cubic Li4YLu3Pt4Ge4 in P-43m was studied in vdW-DF2 (remark: doubtful: it includes the strain energy of another functional's geometry), where its enthalpy of mixing ΔH_mix from the F-43m end members LiLuPtGe and LiYPtGe equals -0.486 meV per atom.